Simulation summary

[r2SCAN] Ca2PdCu in P21/m: interband contribution to ε_2 at 0.5 eV = 23, interband contribution to ε_2 at 0.75 eV = 23, interband contribution to ε_2 at 1 eV = 24, interband contribution to ε_2 at 1.25 eV = 21, interband contribution to ε_2 at 1.5 eV = 16, interband contribution to ε_2 at 2 eV = 12
[r2SCAN] Pd₂PtZn₅ in I4/mmm: interband contribution to ε_2 at 3 eV = 7.3, interband contribution to ε_2 at 5 eV = 6.6
[r2SCAN] Ge₃La₂PdRh₄ in P-4m2: interband contribution to ε_2 at 0.5 eV = 82, interband contribution to ε_2 at 0.75 eV = 43, interband contribution to ε_2 at 1 eV = 39, interband contribution to ε_2 at 1.25 eV = 31, interband contribution to ε_2 at 1.5 eV = 24, interband contribution to ε_2 at 2 eV = 19
[r2SCAN] CoMnN₂ in I-42d: interband contribution to ε_2 at 0.5 eV = 71, interband contribution to ε_2 at 0.75 eV = 36, interband contribution to ε_2 at 1 eV = 20, interband contribution to ε_2 at 1.25 eV = 25, interband contribution to ε_2 at 1.5 eV = 24, interband contribution to ε_2 at 2 eV = 20
[r2SCAN] Ce2Ni2In in P4/mbm: interband contribution to ε_2 at 3 eV = 19, interband contribution to ε_2 at 5 eV = 7.9
[r2SCAN] Mg5Au6Al in Immm: interband contribution to ε_2 at 0.5 eV = 88, interband contribution to ε_2 at 0.75 eV = 37, interband contribution to ε_2 at 1 eV = 25, interband contribution to ε_2 at 1.25 eV = 27, interband contribution to ε_2 at 1.5 eV = 32, interband contribution to ε_2 at 2 eV = 16
[r2SCAN] La₃Pt₂Si₄Zn₂ in Immm: interband contribution to ε_2 at 0.5 eV = 47, interband contribution to ε_2 at 0.75 eV = 34, interband contribution to ε_2 at 1 eV = 26, interband contribution to ε_2 at 1.25 eV = 21, interband contribution to ε_2 at 1.5 eV = 14, interband contribution to ε_2 at 2 eV = 17
[r2SCAN] CaCuGe₂Ni in I-4m2: interband contribution to ε_2 at 0.5 eV = 36, interband contribution to ε_2 at 0.75 eV = 24, interband contribution to ε_2 at 1 eV = 15, interband contribution to ε_2 at 1.25 eV = 11, interband contribution to ε_2 at 1.5 eV = 9.3, interband contribution to ε_2 at 2 eV = 5.3
[r2SCAN] Pd₉Y₂Zn in P4/mmm: interband contribution to ε_2 at 0.5 eV = 82, interband contribution to ε_2 at 0.75 eV = 38, interband contribution to ε_2 at 1 eV = 22, interband contribution to ε_2 at 1.25 eV = 15, interband contribution to ε_2 at 1.5 eV = 16, interband contribution to ε_2 at 2 eV = 16
[r2SCAN] Nb₄TaW₄ in I4/mmm: interband contribution to ε_2 at 3 eV = 21, interband contribution to ε_2 at 5 eV = 24
[r2SCAN] Sr2IrSn2 in C2/m: interband contribution to ε_2 at 3 eV = 7.7, interband contribution to ε_2 at 5 eV = 5.4
[r2SCAN] Au₈Pd₄Sr in I4/mmm: interband contribution to ε_2 at 0.5 eV = 88, interband contribution to ε_2 at 0.75 eV = 52, interband contribution to ε_2 at 1 eV = 30, interband contribution to ε_2 at 1.25 eV = 20, interband contribution to ε_2 at 1.5 eV = 18, interband contribution to ε_2 at 2 eV = 13
[r2SCAN] ScCo2RuB in P4/mmm: interband contribution to ε_2 at 0.5 eV = 20, interband contribution to ε_2 at 0.75 eV = 20, interband contribution to ε_2 at 1 eV = 25, interband contribution to ε_2 at 1.25 eV = 30, interband contribution to ε_2 at 1.5 eV = 26, interband contribution to ε_2 at 2 eV = 25
[r2SCAN] As₇Mo₃ in Im-3m: interband contribution to ε_2 at 3 eV = 25, interband contribution to ε_2 at 5 eV = 18
[r²SCAN+rVV10] Te in R-3m: interband contribution to ε_2 at 0.5 eV = 65, interband contribution to ε_2 at 0.75 eV = 18, interband contribution to ε_2 at 1 eV = 6.2, interband contribution to ε_2 at 1.25 eV = 3.0, interband contribution to ε_2 at 1.5 eV = 1.7, interband contribution to ε_2 at 2 eV = 0.71
[r2SCAN] Ho₂Si₄Ti₃ in P4₁2₁2: interband contribution to ε_2 at 0.5 eV = 68, interband contribution to ε_2 at 0.75 eV = 42, interband contribution to ε_2 at 1 eV = 25, interband contribution to ε_2 at 1.25 eV = 18, interband contribution to ε_2 at 1.5 eV = 19, interband contribution to ε_2 at 2 eV = 17